Calculations on Y2Sc2BCl5 in C2/m with HSE06 yield a calculated VBM–CBM gap of 0.0 eV.
In experiments on HgS (trigonal), the band gap is 2.0 eV (approximate value). With HSE06, we obtain for HgS in Pm-3n a calculated VBM–CBM gap of 0.7 eV.